When the SiCl₂SiCl₃–Cl bond-breaking step Si₂Cl₆* → SiCl₂SiCl₃* + Cl* on Si-terminated C54-TiSi₂(111) with 8.8 Cl nm⁻² preadsorbed (1.36 nm² cell) is calculated with rev-vdW-DF2 (remark: this method missed its lab check on clean surfaces' barriers; the surface itself rearranges; the layer rearranges into a lower form than its reference; the layer has a lower arrangement that the search missed; counts from the reactant's rearranged layer; the search may have missed a lower arrangement of the layer; may include a further rebuilding of the surface), the transition-state energy relative to the adsorbed reactant is 1.86 eV. We ran r2SCAN+rVV10//rev-vdW-DF2 on the surface reaction Rh(CH₂CHCH₂)(CO)₂_ads → Rh(CH₂CHCH₂)(CO)_ads + CO_ads on Rh(111) with a H precoverage of 9.9 × 10¹⁴ atoms/cm² (1.01 nm² cell) (remark: the same calculation in rev-vdW-DF2 missed its lab check on clean surfaces' barriers; the slab's lower magnetic state isn't used) and found that its transition-state energy relative to the adsorbed reactant is 0.16 eV, its apparent activation barrier, referenced to the gas-phase reactant is -3.36 eV and its TS energy shift, covered minus clean surface, gas-referenced is 0.18 eV. When the reaction C2H2* → 2 CH* on Al/Cu-terminated η2-CuAl(001) (axes b < c < a) is calculated with RPBE//rev-vdW-DF2, the transition-state energy relative to the adsorbed reactant is 2.27 eV and the apparent activation barrier, referenced to the gas-phase reactant is 0.68 eV. We ran r2SCAN+rVV10//rev-vdW-DF2 on the reaction Al(EtCp)(CH3)* → Al(EtCp)* + CH3* on Al/Ru-terminated RuAl(110) (remark: the same calculation in rev-vdW-DF2 missed its lab check; an adsorbate's ring lies on the surface, and has nearly left its metal; the slab's lower magnetic state isn't used) and found that its transition-state energy relative to the adsorbed reactant is 0.57 eV. We ran RPBE//rev-vdW-DF2 on the reaction Ni(tmeda)(C2H4)Cl* → Ni(tmeda)Cl* + C2H4* on Al-terminated Ni2Al3(10-11) (tmeda: tetramethylethylenediamine) (remark: the saddle has no imaginary mode on a rigid slab) and found that its transition-state energy relative to the adsorbed reactant is 0.00 eV. We ran RPBE//rev-vdW-DF2 on CCHCHCCHC* decomposition to CHCCHCHC* + C* on Mo/Si-terminated MoSi₂ (110) of the tetragonal polymorph and found that its transition-state energy relative to the adsorbed reactant is 1.91 eV. When the reaction Ir(CH2CHCHCH2)(Cp)* → Ir(cyclo[CCHCHCHCH])(CH2CHCHCH2)* + H* on Ir(211) is calculated with optB88-vdW//rev-vdW-DF2 (remark: the same calculation in rev-vdW-DF2 missed its lab check), the transition-state energy relative to the adsorbed reactant is 0.35 eV and the apparent activation barrier, referenced to the gas-phase reactant is -3.95 eV. We ran optB88-vdW//rev-vdW-DF2 on MoBr₄* scission to MoBr₃* + Br* on Si-terminated Mo₃Si (110) precovered by 7.4 Br nm⁻² (1.35 nm² cell) (remark: the same calculation in rev-vdW-DF2 missed its lab check on clean surfaces' barriers) and found that its transition-state energy relative to the adsorbed reactant is 2.49 eV and its apparent activation barrier, referenced to the gas-phase reactant is 1.88 eV. We ran r2SCAN+rVV10//rev-vdW-DF2 on PF₃* → PF₂* + F* on the Ni/Si-terminated NiSi(010) surface (lattice parameters b < a < c) (remark: the same calculation in rev-vdW-DF2 missed its lab check) and found that its transition-state energy relative to the adsorbed reactant is 0.51 eV and its apparent activation barrier, referenced to the gas-phase reactant is -0.82 eV. When the reaction H2* → 2 H* on Ru(10-15) precovered with 1.8 chd per nm² (1.69 nm² cell, chd: 1,3-cyclohexadiene) is calculated with optB88-vdW//rev-vdW-DF2 (remark: the same calculation in rev-vdW-DF2 missed its lab check on clean surfaces' barriers; an adsorbed state may be short-lived; it may split as it lands), the transition-state energy relative to the adsorbed reactant is 0.02 eV. We ran rev-vdW-DF2 on the fragmentation of surface-bound Mo(NH₂)(PF₃)₂ into surface-bound Mo(NH₂)(PF₃) and PF₃ on the (001) face of beta-Mo₂N terminated by molybdenum and nitrogen (remark: this method missed its lab check; an earlier saddle may be higher; only an estimate, as no saddle converged) and found that its transition-state energy relative to the adsorbed reactant is 0.23 eV. When the reaction SiH2Cl2* → SiHCl2* + H* on Si-terminated PtSi(011) (axes b < a < c) precovered with 3.8 CH2CHCH2 per nm² (1.58 nm² cell) is calculated with rev-vdW-DF2 (remark: this method missed its lab check on clean surfaces' barriers), the transition-state energy relative to the adsorbed reactant is 0.78 eV, the reverse barrier referenced to the products adsorbed separately is 1.34 eV and the apparent activation barrier, referenced to the gas-phase reactant is 0.36 eV.